{"compound": "SrYAuSe₃", "space_group": "No. 11", "system": "p-type transport", "method": "r²SCAN+SOC", "remark": "The undoped crystal's own electrons and holes change the coefficient by 10 μV/K or more up to 10¹⁹ per cm³ at 600 K and up to 10¹⁹ at 900 K, and the second set's often at heavier doping and lower temperature too. Those values, of which some even have their sign reversed, hang on the gap, and on giving electrons and holes the same relaxation time. r2SCAN usually makes a gap too narrow. HSE06 gives these bands a gap of 0.91 eV", "thermopower at 300 K for a doping level of 1e+18 cm⁻³ [μV K⁻¹]": 512, "thermopower at 300 K for a doping level of 1e+19 cm⁻³ [μV K⁻¹]": 316, "thermopower at 300 K for a doping level of 1e+20 cm⁻³ [μV K⁻¹]": 138, "thermopower at 300 K for a doping level of 1e+21 cm⁻³ [μV K⁻¹]": 17}